First-principles data

1. Ba2Nb2O7 (No. 36), (130) facet, O termination above O and Ba: r²SCAN energy of occupied surface states above the valence band maximum 0.48 eV, half the trace of the surface stress tensor (tensile positive) 0.4 N/m
2. strontium metasilicate (SrSiO3) (No. 19), (001) facet, O termination above Sr: r²SCAN energy of occupied surface states above the valence band maximum 0.43 eV, onset of empty surface states below the bulk CB edge 0.18 eV, half the trace of the surface stress tensor (tensile positive) 0.7 N/m
3. t-lanthanum vanadate, (101) facet, La termination above 2 O: r²SCAN energy of occupied surface states above the valence band maximum 0.23 eV, half the trace of the surface stress tensor (tensile positive) 0.5 N/m
4. Na2NiCrF7 (Imma), (010) surface, ending in half a plane of NaNiF over 2 F: r²SCAN+U energy of occupied surface states above the valence band maximum 0.56 eV, onset of empty surface states below the bulk CB edge 0.80 eV, half the trace of the surface stress tensor (tensile positive) 0.3 N/m
5. Sr3Ga3SbSi2O14 (No. 150), (10-10) facet, O termination above Sr: r²SCAN energy of occupied surface states above the valence band maximum 1.34 eV, half the trace of the surface stress tensor (tensile positive) -0.7 N/m
6. ScWO4 (No. 65), (111) facet, 2 O termination above ScW: r²SCAN+U energy of occupied surface states above the valence band maximum 0.16 eV, half the trace of the surface stress tensor (tensile positive) 1.1 N/m
7. BaMoO3(SeO3) (P21/c), (011) surface, ending in O over half a plane of O and O: r²SCAN energy of occupied surface states above the valence band maximum 0.32 eV, half the trace of the surface stress tensor (tensile positive) -0.1 N/m
8. antifluorite rubidium oxide, (110) facet, a half-occupied layer of Rb2O termination above Rb2O: r²SCAN+rVV10 energy of occupied surface states above the valence band maximum 0.17 eV, onset of empty surface states below the bulk CB edge 0.85 eV, half the trace of the surface stress tensor (tensile positive) 0.6 N/m
9. Rh2O3(II)-type ferric oxide (No. 60), (001) facet, a half-occupied layer of O termination above O and Fe: r²SCAN+U energy of occupied surface states above the valence band maximum 0.34 eV, onset of empty surface states below the bulk CB edge 0.39 eV, half the trace of the surface stress tensor (tensile positive) 1.2 N/m
10. SrMgSi2P4 (No. 82), (100) facet, P termination above P and SrMgSi2: r²SCAN energy of occupied surface states above the valence band maximum 0.27 eV, onset of empty surface states below the bulk CB edge 0.27 eV, half the trace of the surface stress tensor (tensile positive) 1.4 N/m
11. indium fluoride (InF3) (No. 167), (01-12) facet, a half-occupied layer of F termination above F and In: r²SCAN energy of occupied surface states above the valence band maximum 1.83 eV, half the trace of the surface stress tensor (tensile positive) 0.2 N/m
12. K4Mo2O6S2·3H2O (No. 15), (001) facet, OH termination above K: r²SCAN energy of occupied surface states above the valence band maximum 0.23 eV, half the trace of the surface stress tensor (tensile positive) 0.5 N/m
13. Ca3IrO6 (No. 14), (10-1) facet, O termination above O: r²SCAN energy of occupied surface states above the valence band maximum 0.48 eV, half the trace of the surface stress tensor (tensile positive) -0.5 N/m
14. β-silicon triboride, (010) facet, a half-occupied layer of Si termination above Si: r²SCAN energy of occupied surface states above the valence band maximum 0.81 eV, onset of empty surface states below the bulk CB edge 0.18 eV, half the trace of the surface stress tensor (tensile positive) 2.2 N/m
15. scheelite-type LiBiF4, (112) facet, F termination above 2 F: r²SCAN energy of occupied surface states above the valence band maximum 0.12 eV, onset of empty surface states below the bulk CB edge 0.27 eV, half the trace of the surface stress tensor (tensile positive) 0.6 N/m
16. bronze-phase titanium dioxide, (010) facet, TiO2 termination above TiO2: r²SCAN energy of occupied surface states above the valence band maximum 0.39 eV, half the trace of the surface stress tensor (tensile positive) 2.4 N/m
17. Ba2Ga2SiO7 (No. 4), (100) facet, a half-occupied layer of Ba termination above O: r²SCAN energy of occupied surface states above the valence band maximum 0.11 eV, half the trace of the surface stress tensor (tensile positive) 0.1 N/m
18. La2Ti4O11 (No. 15), (100) facet, O termination above La: r²SCAN energy of occupied surface states above the valence band maximum 0.25 eV, half the trace of the surface stress tensor (tensile positive) -0.3 N/m
19. Sr2Mn2O5 (No. 55), (100) facet, a half-occupied layer of O termination above O and SrO: r²SCAN+U energy of occupied surface states above the valence band maximum 0.61 eV, half the trace of the surface stress tensor (tensile positive) -0.5 N/m
20. strontium thioaluminate (SrAl2S4) (No. 66), (023) facet, AlS termination above S: r²SCAN energy of occupied surface states above the valence band maximum 1.20 eV, onset of empty surface states below the bulk CB edge 0.21 eV, half the trace of the surface stress tensor (tensile positive) 0.4 N/m
21. Y2(CN2)3 (C2/m), (010) surface, ending in Y2(CN2)3 over Y2(CN2)3: r²SCAN energy of occupied surface states above the valence band maximum 0.33 eV, onset of empty surface states below the bulk CB edge 0.17 eV, half the trace of the surface stress tensor (tensile positive) 0.0 N/m
22. barium zirconium borate (BaZr(BO3)2) (No. 167), (01-12) facet, O termination above a half-occupied layer of Ba and B: r²SCAN energy of occupied surface states above the valence band maximum 0.60 eV, half the trace of the surface stress tensor (tensile positive) 0.6 N/m
23. CsGaCl4 (Pnma), (001) surface, ending in Cl over Cl and CsCl2: r²SCAN+rVV10 energy of occupied surface states above the valence band maximum 0.21 eV, half the trace of the surface stress tensor (tensile positive) 0.1 N/m
24. bixbyite holmium oxide, (201) facet, O termination above Ho, HoO2, 2 O and O: r²SCAN (remark: 4f levels left out) energy of occupied surface states above the valence band maximum 1.11 eV, onset of empty surface states below the bulk CB edge 0.70 eV, half the trace of the surface stress tensor (tensile positive) -0.6 N/m